We ran r²SCAN-D4/SMD//B3LYP-D4 on the aq. reaction producing GeF(SiH₃)(OSiH₃)₂ + SiH₄ from HF + Ge(SiH₃)₂(OSiH₃)₂ (1 M undissociated species in pure water, implicit solvent only) (remark: checked against only a few measurements; the continuum hydrates HF too weakly) and found that its change in Gibbs energy on reaction at 25 °C is -66.5 kJ mol⁻¹. We ran r²SCAN-D4/SMD//B3LYP-D4 on the aqueous reaction Si(NH2)3(NHSiH3) + H3PO4 → SiH3(NH2) + Si(NH2)3(OP(O)(OH)2) (undissociated molecules at 1 mol/L in pure water, no explicit solvent) (remark: checked against only a few measurements) and found that its change in Gibbs energy on reaction at 25 °C is -79.8 kJ mol⁻¹. We ran ωB97M-V/C-PCM//B3LYP-D4 on the aqueous reaction H2O2 + Ge(OH)(GeH3)3 → H2O + Ge(OOH)(GeH3)3 (undissociated molecules at 1 mol/L in pure water, no explicit solvent) (remark: checked against only a few measurements) and found that its change in Gibbs energy on reaction at 25 °C is 3.7 kJ mol⁻¹. When the aq. reaction producing Si(OH)₂(CH₃)₂ + SiH₃(OH) from Si(OH)(CH₃)₂(OSiH₃) + H₂O (1 M undissociated species in pure water, implicit solvent only) is calculated with ωB97M-V/SMD//B3LYP-D4 (remark: checked against only a few measurements), the change in Gibbs energy on reaction at 25 °C is 6.8 kJ mol⁻¹ and the reaction energy (electronic, no ZPE or thermal corrections) is 20.9 kJ mol⁻¹. We ran LC-ωPBE-D3(BJ)/SMD//B3LYP-D4 on the solution reaction H₂O₂ + Ti(NH₂)₃(NHTi(NH₂)₃) → Ti(NH₂)₄ + Ti(NH₂)₃(OOH) (solvent: water) (1 M undissociated species in pure water, implicit solvent only) (remark: checked against only a few measurements) and found that its change in Gibbs energy on reaction at 25 °C is -34.4 kJ mol⁻¹. When the aq. reaction producing SiH₃(NH₂) + Si(OH)(NH₂)₂(NHSiH₃) from Si(NH₂)₂(NHSiH₃)₂ + H₂O (1 M undissociated species in pure water, implicit solvent only) is calculated with r²SCAN-D4/SMD//B3LYP-D4 (remark: checked against only a few measurements), the change in Gibbs energy on reaction at 25 °C is -41.5 kJ mol⁻¹. When the aq. reaction producing SiH₃(NH₂) + SiF(NH₂)₂(OSiH₃) from HF + Si(NH₂)₂(OSiH₃)(NHSiH₃) (1 M undissociated species in pure water, implicit solvent only) is calculated with LC-ωPBE-D3(BJ)/SMD//B3LYP-D4 (remark: checked against only a few measurements; the continuum hydrates HF too weakly), the change in Gibbs energy on reaction at 25 °C is -74.9 kJ mol⁻¹. When the aq. reaction producing SiH₃(OH) + GeH₄ from H₂O + SiH₃(GeH₃) (1 M undissociated species in pure water, implicit solvent only) is calculated with ωB97M-V/SMD//B3LYP-D4 (remark: checked against only a few measurements), the change in Gibbs energy on reaction at 25 °C is -68.0 kJ mol⁻¹ and the reaction energy (electronic, no ZPE or thermal corrections) is -53.3 kJ mol⁻¹. We ran ωB97M-V/SMD//B3LYP-D4 on the aq. reaction producing SiH₃(CH₃) + Si(OH)₄ from Si(OH)₃(SiH₂CH₃) + H₂O (1 M undissociated species in pure water, implicit solvent only) (remark: checked against only a few measurements) and found that its change in Gibbs energy on reaction at 25 °C is -133.1 kJ mol⁻¹ and its reaction energy (electronic, no ZPE or thermal corrections) is -117.2 kJ mol⁻¹. When the aq. reaction producing SiF(OH)(NH₂)(SiH₃) + H₂ from HF + SiH(OH)(NH₂)(SiH₃) (1 M undissociated species in pure water, implicit solvent only) is calculated with ωB97M-V/SMD//B3LYP-D4 (remark: checked against only a few measurements; the continuum hydrates HF too weakly), the change in Gibbs energy on reaction at 25 °C is -125.7 kJ mol⁻¹ and the reaction energy (electronic, no ZPE or thermal corrections) is -120.5 kJ mol⁻¹. We ran PBE0-D3(BJ)/SMD//B3LYP-D4 on the aqueous reaction H2O2 + Si(OH)4 → H2O + Si(OH)3(OOH) (undissociated molecules at 1 mol/L in pure water, no explicit solvent) (remark: checked against only a few measurements) and found that its change in Gibbs energy on reaction at 25 °C is 25.2 kJ mol⁻¹. When the aqueous reaction H2O + Ge(GeH3)3(OGeH3) → GeH3(OH) + Ge(OH)(GeH3)3 (undissociated molecules at 1 mol/L in pure water, no explicit solvent) is calculated with r²SCAN-D4/SMD//B3LYP-D4 (remark: checked against only a few measurements), the change in Gibbs energy on reaction at 25 °C is -5.6 kJ mol⁻¹.